Simulation summary

Calculations on the band of the C-H stretch of CH bonded to two C and Ru (5 modes per cell) at the reacting site after the step RuCp2 → Ru(C5H5)* + C5H5* on O/Ir(111) at θ = 1/4 ML, fcc hollow sites, (2×2) (slab model with a cell area of 1.0 nm²) with r²SCAN+rVV10 (remark: the product may have lower forms) yield an average length of the stretching bonds of 1.081 angstrom and a longitudinal Cartesian force constant between the bonded atoms of 33.9 eV/Å².
With r2SCAN, we obtain for silicon replacing gallium at the arsenic core of the Lomer edge dislocation in GaAs (gallium monoarsenide) [F-43m, cubic] (Burgers vector 1/2⟨110⟩, line along ⟨110⟩, glide plane (001), core structure: 5/7 ring, one defect per 16.0 Å of line) (remark: this method missed its lab check in Si; includes the potential of a charged line, which depends on the cell; the crystal between the cell's cores is strongly sheared) a defect–dislocation binding energy at EF = EV + 0.24 eV, positive for attraction of 0.23 eV and a defect–dislocation binding energy at EF = EV + 0.37 eV, positive for attraction of 0.23 eV.